Calculated properties

Formula	Symmetry	Case	Theory	Remark	Result
diamond cubic silicon	-	substitutional cadmium dopant (Cd$_\text{Si}$), charge -1, spin 1/2, about Cs symmetry, nucleus: Si with 4 Si at 2.35 to 2.36 Å, 6.07 Å from the atom with the most spin, mean of 2 alike	HSE06	sensitive to the k-mesh; the isotropic part lacks core polarization	isotropic HFCC of ²⁹Si -10.5 MHz; A$_{dip}$(²⁹Si) (A∥ = A$_{iso}$ + 2A_dip) -3.39 MHz
SiCl$_{4}$ on TiN(111) with the next N layer replaced by a full layer of O	-	adsorbed as the whole molecule, 1.08 per square nanometre	vdW-DF2	not checked against measurements; an idealized termination	adsorption energy (negative if bound) -0.40 eV
atomic H on Si-precovered Mo(321) (16.2 Si/nm²)	-	A = 1.11 nm²	rev-vdW-DF2	this method missed its lab check on clean surfaces	ΔE$_{f}$ (vs. H$_{2}$(g)) -0.17 eV; shift in adsorption energy vs. the clean surface (positive if weaker) 0.60 eV
HfPtAl	P$\bar{6}$2c	relaxed using the r2SCAN functional	HSE06 + Boltzmann transport with a constant relaxation time	the same calculation in r2SCAN missed its lab check on Hall coefficients for a constant mean free path; so anisotropic that a polycrystal's value can lie far from the mean	normal Hall coefficient at 295 K (low field along a, negative for n-type conduction) 1.19 ×10⁻¹⁰ m³/C; low-field ordinary R$_{H}$ (295 K, H ∥ c) 61.7 ×10⁻¹⁰ m³/C; direction-averaged ordinary low-field Hall coefficient R$_{H}$ at 295 K (negative for electrons) 21.3 ×10⁻¹⁰ m³/C
noncentrosymmetric orthorhombic Pca2₁ polymorph of HfO$_{2}$	-	(011)-oriented layer strained biaxially by -2%, whole-crystal polarization flip by way of the tetragonal polymorph	r2SCAN+rVV10	-	V$_{TS}$ per cation 32.56 Å3; computed energy band gap (at the transition state) 5.21 eV
amorphous In-Ga-Zn-O (In:Ga:Zn = 4:2:3)	-	13 non-hydroxyl O atoms (those within 4 Å of the defect) at interstitial H (charge +1; as a hydroxyl; nearest metals Zn at 2.5 Å, Zn at 2.5 Å, In at 2.5 Å, Ga at 2.8 Å and Ga at 2.8 Å)	r²SCAN	not checked against measurements; a learned potential made the glass; without the cell's charged background, about 0.2 eV higher per unit of positive charge	average initial-state O 1s BE shift vs. the same atoms in the defect-free cell 0.14 eV
amorphous SiO$_{2}$ with 4.1 OH/nm²	-	reaction MoCl5 → MoCl4* + Cl*, in-plane cell area 1.45 nm², pressure of the gas 10 Pa	transition-state theory on optB88-vdW//r2SCAN+rVV10	r2SCAN+rVV10 missed its lab check on sticking probabilities; one patch of a glass that a learned potential made; the slab has a lower form; with estimated vibrations	lg(r$_{net}$ / s⁻¹) per site, competing pathways excluded, T = 150 °C -22.9; lg(r$_{net}$ / s⁻¹) per site, competing pathways excluded, T = 250 °C -18.6; lg(r$_{net}$ / s⁻¹) per site, competing pathways excluded, T = 350 °C -15.7; lg(r$_{net}$ / s⁻¹) per site, competing pathways excluded, T = 450 °C -13.6
reaction step from Al(CH3)2* and RuCl4* to Al(CH3)2Cl* and RuCl3* on the Ru(0001) facet	-	-	rev-vdW-DF2	this method puts whole depositions too far uphill	reaction energy relative to isolated adsorbed species, without coadsorbate interactions 0.42 eV